First-principles data

With DFT-r2SCAN, we obtain for rhombohedral IrBa3NaO6 (R-3c) a centroid of the phonon DOS of 263 cm⁻¹, a ΘD from the first moment of the phonon DOS of 504 K, a widest gap in the phonon density of states of 15 cm⁻¹, an E_ZPE of 48.9 meV atom⁻¹ and a gravimetric heat capacity at constant volume (298 K) of 0.323 J/(g K).
With r2SCAN + SOC, we obtain for holes in davanite (TiK2Si6O15) (remark: The holes are so heavy that they may hop rather than move in bands, which the calculation assumes) a thermoelectric power (TEP) at 900 K with doping of 1e+18 per cubic centimetre of 776 uV/K, a thermoelectric power (TEP) at 900 K with doping of 1e+19 per cubic centimetre of 577 uV/K, a thermoelectric power (TEP) at 900 K with doping of 1e+20 per cubic centimetre of 378 uV/K and a thermoelectric power (TEP) at 900 K with doping of 1e+21 per cubic centimetre of 176 uV/K.